MgHfPd2 (space group Fm-3m) by r2SCAN => E$_{form}$ -0.71 eV per atom
Ta$_{2}$MoS$_{4}$Se$_{2}$ (space group P$\bar{6}$m2), under biaxial strain of -1.5% in the (0001) plane by HSE06 => N(E) within ~0.2 eV of E$_{F}$ 0.400 states/eV per atom
Ru3Ag2Co7 (space group P3m1) by SevenNet-0 (machine-learned potential) => volume per atom 13.2 Å^3/atom
Sc$_{4}$GaC$_{2}$Pb (space group P$\bar{6}$m2) by LDA => N(E) within ~0.2 eV of E$_{F}$ 0.357 states/eV per atom
Sn2CrTe2F2 (space group P-4m2), +4.5% biaxial strain in the (001) plane, other dimensions held by r2SCAN (remark: not the ground state) => net magnetic moment μ 0.00 μ_B/atom
CoPtNi$_{2}$ (space group I$\bar{4}$m2) by EAM (force field) => wavenumber of the lowest-lying optical phonon at the Brillouin zone centre (negative if imaginary) 147.5 1/cm
H5NCl2 (space group Imm2) by rev-vdW-DF2 => compression modulus 15 GPa
MgSbAlTe$_{4}$ (space group I$\bar{4}$) by PBEsol (remark: without LO-TO splitting) => ω$_{max}$(Γ) 307 1/cm
Ba$_{2}$NiPtO$_{6}$ (space group P3m1) by r2SCAN => conduction-band effective mass 2.16 mₑ
SnMgS$_{2}$ (space group I$\bar{4}$2d) by WC => directional harmonic mean hole mass ⟨1/m$_{h}$*⟩⁻¹ 0.743 mₑ
AuAl$_{3}$In$_{2}$Se$_{8}$ (space group P$\bar{4}$) by vdW-DF-cx => calculated band gap 0.46 eV
Al4ZrGeS10 (space group Amm2), +1% biaxial strain parallel to (100) by TASK (remark: doubtful) => conduction-band effective mass 1.22 mₑ
LiTaS$_{3}$ (space group Pnma), +3% biaxial (010) strain at constant perpendicular cell length by r2SCAN => directional harmonic mean hole mass ⟨1/m$_{h}$*⟩⁻¹ 1.446 mₑ
LiAgAlGaS$_{4}$ (space group I$\bar{4}$) by DD-r²SCANH => calculated direct band gap 4.321 eV
Lu$_{2}$S$_{2}$Te (space group P$\bar{3}$m1) by CAM-B3LYP => calculated band gap 4.96 eV
TiMo$_{2}$Ni (space group R$\bar{3}$m) by PBEsol (remark: without LO-TO splitting) => ω$_{max}$(Γ) 269 1/cm
Ta$_{4}$Rh (space group I4/m) by HSEsol => calculated band gap 0.00 eV
W2TiO6 (space group P-6m2) by HSE06 (remark: doubtful: it includes the strain energy of another functional's geometry) => E$_{form}$ -2.10 eV per atom
Co$_{3}$Al$_{2}$B$_{2}$ (space group Cmmm) by PBEsol => wavenumber of the lowest-lying optical phonon at the Brillouin zone centre (negative if imaginary) 119.8 1/cm
Ti$_{2}$RuNi$_{2}$Ag$_{5}$ (space group P4/mmm) by PBEsol (remark: without LO-TO splitting) => ω$_{max}$(Γ) 234 1/cm
PbMgSn$_{2}$S$_{4}$ (space group Cmmm) by r2SCAN => volume per atom 23.3 Å^3/atom
Sr$_{3}$MoO$_{6}$ (space group P2$_{1}$/c), under biaxial strain of +1% in the (100) plane by HSE06 => calculated direct band gap 3.856 eV
La$_{4}$PTe$_{3}$ (space group R$\bar{3}$m) by PET-OMat-S (machine-learned potential) => volume per atom 32.3 Å^3/atom
Hg$_{2}$RhAl$_{3}$ (space group R$\bar{3}$m), at 10 gigapascals by BLYP => N(E) within ~0.2 eV of E$_{F}$ 0.276 states/eV per atom
KBaHgSb (space group P-43m) by HSE06 => median energy of optical excitations 2.389 eV
B20 manganese monosilicide, under biaxial strain of -0.5% in the (110) plane by PBEsol => N(E) within ~0.2 eV of E$_{F}$ 0.701 states/eV per atom, spin polarization P close to the Fermi level -32.19 %, maximum local spin moment 0.924 μ_B, strain energy 0.915 meV/atom, average in-plane stress (tensile positive) -2.414 GPa; vs observed: unstrained MnSi (cubic B20, P213): ordered moment 0.4 μB (for Mn, helimagnetic ordered state)
VMnGaC (space group P6$_{3}$mc) by MACE-MPA-0 (machine-learned potential) => compression modulus 170 GPa
ilmenite-type CuVO3 (space group R-3), +1.5% uniaxial strain along [0001] by r2SCAN => volume per atom 10.0 Å^3/atom
TaO2 (space group Fm-3m) by SevenNet-0 (machine-learned potential) => E$_{form}$ -2.41 eV per atom
VRhCoPd (space group Pmmm) by MACE-MPA-0 (machine-learned potential) => E$_{form}$ -0.20 eV per atom
ZrCu$_{2}$Pb (space group P6$_{3}$/mmc) by LAK => volume per atom 18.6 Å^3/atom
W5Mo4 (space group I4/mmm), +4.5% uniaxial strain along [110] by PBEsol => calculated band gap 0.00 eV